Simulation summary

| crystal | symmetry | system | functional | out-of-plane strain normal to (001) [%] |
|---|---|---|---|---|
| La<sub>2</sub>NiIn<sub>5</sub>Ga<sub>5</sub> | I-4m2 | +1.6% biaxial strain in the (001) plane | DFT (PBE) | -1.274 |